Computed values

PBEsol+U+D3(BJ)-ATM predicts that BeMg3Te4 in P-43m has a static dielectric constant of 8.3.